First-principles data

With r2SCAN, we obtain for the (01$\bar{2}$) surface plane of CuZn$_3$InS$_5$ (copper zinc indium sulfide) (P1) (top layer CuS, then InS and, on the other side, top layer Cu, then S) a surface energy averaged over both terminations of 0.56 J m-2 and an average isotropic surface stress (positive = tensile) of 0.0 N/m.

Calculations on the (10$\bar{1}$1) surface plane of CoRu$_3$ intermetallic (P$\bar{6}$m2) (top layer Ru, then Ru and Co and, on the other side, top layer Ru, then Co) with r2SCAN yield a surface energy averaged over both terminations of 2.88 J m-2 and an average isotropic surface stress (positive = tensile) of 1.9 N/m.

With r2SCAN, we obtain for the (100) surface plane of Ca$_2$Mn$_3$CuGe$_4$ (calcium manganese copper germanide) (P$\bar{4}$m2) (top layer CaMnCuGe$_2$, then CaMn$_2$Ge$_2$ and, on the other side, top layer CaMn$_2$Ge$_2$, then CaMnCuGe$_2$) a surface energy averaged over both terminations of 1.30 J m-2 and an average isotropic surface stress (positive = tensile) of 0.3 N/m.

With r2SCAN, we obtain for the (011) surface plane of CaCu$_2$Al$_5$ intermetallic (Immm) (top layer Ca, then Al and, on the other side, top layer Al, then Cu) a surface energy averaged over both terminations of 1.35 J m-2 and an average isotropic surface stress (positive = tensile) of 1.1 N/m.

With r2SCAN, we obtain for the (0001) surface plane of LiDySn intermetallic (P6$_3$mc) (top layer 3 Li, then Sn and, on the other side, top layer 4 Dy, then Li) a surface energy averaged over both terminations of 1.44 J m-2 and an average isotropic surface stress (positive = tensile) of 0.7 N/m.

Calculations on the (100) surface plane of In$_3$S$_4$ (indium sulfide) (Fd$\bar{3}$m) (top layer 2 S, then 2 In and, on the other side, top layer In, then 2 S) with r2SCAN yield a surface energy averaged over both terminations of 0.26 J m-2 and an average isotropic surface stress (positive = tensile) of 1.4 N/m.

Calculations on the (130) surface plane of Ba$_4$Y$_2$Cu$_5$FeO$_{14}$ (Cmmm) (top layer half a layer of O, then half a layer of O, O, O, BaCu and YCu and, on the other side, top layer half a layer of O, then half a layer of O, O and O) with r2SCAN yield a surface energy averaged over both terminations of 1.08 J m-2 and an average isotropic surface stress (positive = tensile) of 0.9 N/m.

Calculations on the (010) surface plane of SrPdIn$_4$ intermetallic (Cmcm) (top layer In, then Sr and, on the other side, top layer 2 In, then In) with r2SCAN yield a surface energy averaged over both terminations of 0.76 J m-2 and an average isotropic surface stress (positive = tensile) of 0.2 N/m.